Computed values

SrPtAl2 (R-3m), neutral Pt(Al) defect, 32-site supercell
functional: HISS
DOS within ~0.4 eV of EF: 0.402 states/eV per atom